{"compound": "MgZn7C4O16", "space_group": "Pm", "method": "r²SCAN", "cell volume per atom [Å^3/atom]": 9.3}
{"compound": "magnesium beryllium carbide (MgBeC)", "space_group": "P4/nmm", "method": "r²SCAN", "calculated density [g/cm3]": 2.77, "cohesive energy per atom [eV/atom]": 4.33}
{"compound": "As dopant in Al9Ga27N36", "method": "HSE06 configuration-coordinate curves (equal parabolas), with PBE+U band edges corrected to HSE06", "capture barrier for holes [eV]": 0.106}
{"compound": "beryllium indium fluoride (BeInF3)", "space_group": "Pnma", "system": "(0 1 0) surface plane", "method": "r2SCAN+rVV10", "surface energy σ [J/m²]": 0.28}
{"compound": "Ni2Pu3B2N3", "space_group": "I4/mmm", "method": "r²SCAN", "formation energy per atom [eV/atom]": -1.15}
{"compound": "intermetallic LuRu2", "space_group": "Fd-3m", "system": "(1 1 1) surface plane", "method": "RPBE", "ΔE_ads of undissociated N2 at the RPBE level [eV]": -0.97}
{"compound": "Lu2NiIn", "space_group": "Cmcm", "method": "r²SCAN", "formation energy per atom [eV/atom]": -0.47}
{"compound": "Sc2NiGa8", "space_group": "P4/mmm", "method": "r²SCAN", "formation energy per atom [eV/atom]": -0.49}
{"compound": "Ni2SbTe", "space_group": "P-6m2", "method": "r²SCAN", "calculated density [g/cm3]": 8.60, "energy above the lowest-energy combination of other phases [meV/atom]": 42, "cohesive energy per atom [eV/atom]": 3.73, "density of states at the Fermi level [per eV per atom]": 0.59}
{"compound": "strontium copper nickel nitride (Sr2CuNiN2)", "space_group": "P2_1/m", "system": "(0 1 1) surface plane", "method": "r²SCAN", "remark": "may be polar", "surface energy σ [J/m²]": 1.15}
{"compound": "monoclinic aluminum niobate", "space_group": "C2/m", "method": "r²SCAN", "calculated density [g/cm3]": 4.33, "energy above the lowest-energy combination of other phases [meV/atom]": -27, "cohesive energy per atom [eV/atom]": 6.66}
{"compound": "cesium calcium arsenide (CsCaAs)", "space_group": "P4/nmm", "method": "r2SCAN+rVV10", "calculated density [g/cm3]": 3.78, "energy above the lowest-energy combination of other phases [meV/atom]": -107, "cohesive energy per atom [eV/atom]": 3.10}
{"compound": "strontium iridium boride (Sr2IrB)", "space_group": "P-3m1", "method": "r²SCAN", "formation energy per atom [eV/atom]": -0.35}
{"compound": "+0%-strained GaN heterostructure with nitride monolayers ordered Al–Ga–Al–Al–Al–Al, a top layer of NbN and indium in plane 2 of the channel", "method": "LDA", "remark": "planes in order from the GaN", "2DEG density [10¹²/cm²]": 6.38, "mean height of the potential barrier [eV]": 1.42, "minimum buckling height of the nitride planes [angstrom]": 0.55, "depth of the confined electron gas [angstrom]": 3.28, "sub-band splitting [eV]": 0.844}
{"compound": "rhodium hydride (Rh4H3)", "space_group": "Pm-3m", "method": "r2SCAN+rVV10", "magnetic moment per atom [μB per atom]": 0.47}
{"compound": "BaY4In5", "space_group": "P4/mmm", "system": "(001) surface", "method": "GGA-PBE", "surface energy σ [J/m²]": 0.58}